DFT results

Task: estimate the r2SCAN result for tungsten at an interstitial site in rutile (titanium(IV) oxide) (remark: the spin is unsure; a lower state may be missing; this charge state isn't settled).
Answer: local moment on the W atom (charge +1, in its PAW sphere) 0.59 μB